* Na2Mn3O7 in P-1, no. 2: r²SCAN E_f -2.06 eV/atom
* Sb2AsS2 in C2/m, no. 12: rev-vdW-DF2 E_f -0.21 eV/atom
* La5Ag3 in I4/mcm: r²SCAN E_f -0.16 eV/atom
* Mg3WN4 in I4/mmm, no. 139: r²SCAN E_f -0.89 eV/atom
* CsSi2O4(OH) in C2/m, no. 12: r²SCAN E_f -2.58 eV/atom
* SrP3 in C2/m, no. 12: r²SCAN E_f -0.78 eV/atom
* SrCaSn in Pnma, no. 62: r2SCAN+rVV10 E_f -0.82 eV/atom
* 2H-NbSe2 in P63/mmc: r2SCAN+rVV10 E_f -1.01 eV/atom
* CdI2-type magnesium iodide: r2SCAN+rVV10 E_f -1.22 eV/atom; vs observed: formation enthalpy = -364 kJ/mol, or -1.258 eV/atom (298 K)
* BaMg2Bi2 in P-3m1, no. 164: r²SCAN E_f -0.80 eV/atom
* PbF2 (lead fluoride) in Fm-3m, no. 225: r²SCAN E_f -2.56 eV/atom; vs observed: formation enthalpy = -675.99 kJ/mol (beta, 298.15 K)
* Mn(NO3)2 (manganese nitrate) in Pa-3, no. 205: r2SCAN+U E_f -0.80 eV/atom; vs observed: Mn(NO3)2 (phase not stated): formation enthalpy = -576 kJ/mol (298 K)
* Tm6Ni2Hg in Immm, no. 71: r²SCAN E_f -0.39 eV/atom
* Cs2V5O13 in I4mm: r2SCAN+U E_f -2.42 eV/atom
* La3Nb2N6 in I4/mmm, no. 139: r²SCAN E_f -1.56 eV/atom
* RaBa3N2F2 in Cm: r²SCAN E_f -1.91 eV/atom